DFT results

We ran r2SCAN with independent particles and HSE06's gap, at long wavelengths on scheelite-type potassium tetraoxorhenate(VII) (gap: HSE06, wavelength: 589, thickness: 500) and found that its index of refraction n(λ → ∞) at the independent-particle level is 1.83 and its IPA birefringence Δn(0) in the static limit is 0.004. Experiment gives it a refractive index of 1.643 (tetragonal, at 589 nm).
We ran r2SCAN+rVV10 on Li2CaPb (Fm-3m) and found that its shear modulus G is 29 GPa and its elastic modulus (E) is 68 GPa.
When KNi2CrO6 (P-31m) is calculated with r2SCAN+rVV10 (remark: the magnetic order is undecided), the maximum local magnetic moment is 2.14 μB, the magnetisation μ0M is 0.27 T and the energy change from FM to the most stable non-FM ordering is 0.0 meV per magnetic atom.
We ran r2SCAN+rVV10 on KBe13 (Fm-3c) and found that its magnetic moment per atom is 0.00 μB per atom.
When Sn16ICl8F55 (Pm) is calculated with r2SCAN+rVV10, the magnetic moment per atom is 0.00 μB per atom.
When UOI (P4/nmm) (compare: mixture) is calculated with PBE, the PBE-optimized volume is 27.42 Å³ per atom, the formation energy ΔEf at the Perdew–Burke–Ernzerhof level is -1.981 eV atom⁻¹ and the maximum atomic magnetic moment (PBE) is 2.19 μB.
When Ba2BC2N2(CN) (Imm2) is calculated with r2SCAN, the formation energy is -0.39 eV atom⁻¹.
When LaB2O4Cl (P-1) is calculated with PBEsol, the magnetic moment per atom is 0.00 μB per atom.